First-principles data

With HSE06 hybrid DFT, we obtain for AlNaTe<sub>2</sub> (I-42d) an enthalpy of formation of -0.83 eV/atom. Calculations on D024 Pd<sub>3</sub>Hf (P6<sub>3</sub>/mmc) with r²SCAN+rVV10 yield a mass density of 13.26 g/cm³, an energy above the convex hull of competing phases of -125 meV per atom, an E<sub>coh</sub> per atom of 5.90 eV/atom and a density of states at the Fermi energy of 0.15 per eV per atom.